Calculated properties

Crystal; System; Functional; Remark; Isotropic ²⁹Si hyperfine parameter A_iso [MHz]; b(²⁹Si) (A∥ = a + 2b) [MHz]
4H-SiC; germanium-boron pair (Ge_Si–B_Si), 4H polytype, charge 0, spin 1/2, on the hexagonal site of Si and the hexagonal site of Si, about C1 symmetry, nucleus: Si with 4 C at 1.86 to 1.89 Å, 1.86 Å from the atom with the most spin, the higher in isotropic coupling's size of 2 such; DD-PBE0 on HSE06 geometries; the isotropic part lacks core polarization; 24.0; 0.59